DFT results

r2SCAN run on AgCuS2 (Pmmm) finished: free-carrier plasma energy without interband screening = 4.39 eV, smallest eigenvalue of the unscreened plasma frequency tensor = 3.13 eV, lowest plasmon energy = 3.29 eV, optical transparency window width ΔE above the plasmon = 0.00 eV, solar-weighted absorptance of an optically thick sample = 54 %, T_vis of a 10 nm film = 56 %
r2SCAN run on Ag6Ga5Al (C2/m) finished: free-carrier plasma energy without interband screening = 8.11 eV, smallest eigenvalue of the unscreened plasma frequency tensor = 6.99 eV, lowest plasmon energy = 10.76 eV, plasmonic figure of merit −ε′/ε″ at 633 nm = 1.2, solar-weighted absorptance of an optically thick sample = 17 %, T_vis of a 10 nm film = 20 %
r2SCAN run on SrNi3As2 (C2/m) finished: free-carrier plasma energy without interband screening = 2.90 eV, smallest eigenvalue of the unscreened plasma frequency tensor = 2.15 eV, lowest plasmon energy = 15.72 eV, plasmonic figure of merit −ε′/ε″ at 633 nm = 0.08, solar-weighted absorptance of an optically thick sample = 46 %, T_vis of a 10 nm film = 38 %
r2SCAN run on Sc3Sn5 (Fddd) finished: free-carrier plasma energy without interband screening = 2.69 eV, smallest eigenvalue of the unscreened plasma frequency tensor = 2.52 eV, lowest plasmon energy = 14.18 eV, plasmonic figure of merit −ε′/ε″ at 633 nm = 0.05, solar-weighted absorptance of an optically thick sample = 41 %, T_vis of a 10 nm film = 21 %
r2SCAN run on BaIrZn3 (P4/nmm) finished: free-carrier plasma energy without interband screening = 4.47 eV, lowest plasmon energy = 12.17 eV, solar-weighted absorptance of an optically thick sample = 58 %, T_vis of a 10 nm film = 50 %, energy width ΔE of the hyperbolic window = 0.00 eV, average imaginary part of the interband relative permittivity (800–2500 nm) = 4.8
r2SCAN run on Ag2Ga3 (C2/c) finished: free-carrier plasma energy without interband screening = 5.59 eV, smallest eigenvalue of the unscreened plasma frequency tensor = 5.25 eV, lowest plasmon energy = 11.67 eV, plasmonic figure of merit −ε′/ε″ at 633 nm = 0.87, solar-weighted absorptance of an optically thick sample = 24 %, T_vis of a 10 nm film = 16 %
r²SCAN+rVV10 run on Y2BiAs (R-3m) finished: free-carrier plasma energy without interband screening = 2.37 eV, smallest eigenvalue of the unscreened plasma frequency tensor = 2.23 eV, lowest plasmon energy = 15.60 eV, solar-weighted absorptance of an optically thick sample = 61 %, T_vis of a 10 nm film = 41 %, energy width ΔE of the hyperbolic window = 0.00 eV
r2SCAN run on Ba4AgP (P4/mmm) finished: free-carrier plasma energy without interband screening = 2.13 eV, smallest eigenvalue of the unscreened plasma frequency tensor = 1.66 eV, lowest plasmon energy = 8.33 eV, solar-weighted absorptance of an optically thick sample = 60 %, T_vis of a 10 nm film = 60 %, energy width ΔE of the hyperbolic window = 0.00 eV
r²SCAN+rVV10 run on Ba4AlSb4 (P42/nmc) finished: free-carrier plasma energy without interband screening = 1.68 eV, smallest eigenvalue of the unscreened plasma frequency tensor = 1.62 eV, lowest plasmon energy = 9.84 eV, solar-weighted absorptance of an optically thick sample = 72 %, T_vis of a 10 nm film = 52 %, energy width ΔE of the hyperbolic window = 0.00 eV
r2SCAN run on Sc5Au4In (P4/mmm) finished: free-carrier plasma energy without interband screening = 4.69 eV, smallest eigenvalue of the unscreened plasma frequency tensor = 4.27 eV, lowest plasmon energy = 12.04 eV, plasmonic figure of merit −ε′/ε″ at 633 nm = 0.11, solar-weighted absorptance of an optically thick sample = 45 %, T_vis of a 10 nm film = 44 %
r2SCAN run on La2Ag3ZnGa4 (P-4m2) finished: free-carrier plasma energy without interband screening = 4.87 eV, smallest eigenvalue of the unscreened plasma frequency tensor = 4.11 eV, lowest plasmon energy = 12.32 eV, plasmonic figure of merit −ε′/ε″ at 633 nm = 0.33, solar-weighted absorptance of an optically thick sample = 38 %, T_vis of a 10 nm film = 31 %
r2SCAN run on YPd7As2 (I4/mmm) finished: free-carrier plasma energy without interband screening = 3.93 eV, smallest eigenvalue of the unscreened plasma frequency tensor = 3.47 eV, lowest plasmon energy = 12.07 eV, solar-weighted absorptance of an optically thick sample = 46 %, T_vis of a 10 nm film = 22 %, energy width ΔE of the hyperbolic window = 0.00 eV